DFT results

- ZnS (110) with a Eu overlayer: r2SCAN meta-GGA specific interface energy γi -4.09 J/m^2
- β-Ga2O3/β-AlxIn1−xGaO3 (x = 0.75) interface (substrate: β-Al0.5Ga1.5O3(001)): a dielectric-dependent hybrid + spin-orbit coupling electron barrier from the first layer into the second layer 0.415 eV, calculated Eg(first layer) 5.15 eV, calculated Eg(second layer) 5.58 eV
- Au (110)/monolayer GaSe junction: r2SCAN+rVV10 with HSE06 band edges (remark: this method failed a lab check: a barrier's change between two contacts, against spectra) Schottky barrier to the conduction band 0.809 eV, Schottky barrier to the valence band 2.18 eV
- SrN2O6 (100) covered by LiF (100): r2SCAN+rVV10 work of separation W_sep 0.283 J/m^2, shortest interfacial contact distance 2.06 angstrom, potential step due to the interface dipole -1.03 eV